Computed values

r²SCAN+rVV10 run on single Co atom adsorbed on a pseudomorphic Mo bilayer on Ta(110) (remark: the added element's arrangement is assumed) finished: adatom–Mo bond length (shortest) at the lowest-barrier diffusion transition state = 2.39 Å, transition-state height above the clean surface's topmost atom, for the lowest-barrier hop = 1.83 Å, QTAIM (Bader) charge at the saddle point of the lowest-barrier hop = -0.22 e, magnitude of the Hirshfeld atomic spin population N↑ − N↓ of the adatom at the easiest hop's saddle point = 1.99 Bohr magnetons
r²SCAN+rVV10 run on a single Ti adatom on Mo(110) under 3% of biaxial compression finished: adatom–Mo bond length (shortest) at the lowest-barrier diffusion transition state = 2.48 Å, transition-state height above the clean surface's topmost atom, for the lowest-barrier hop = 2.02 Å, QTAIM (Bader) charge at the saddle point of the lowest-barrier hop = 0.80 e, magnitude of the Hirshfeld atomic spin population N↑ − N↓ of the adatom at the easiest hop's saddle point = 1.20 Bohr magnetons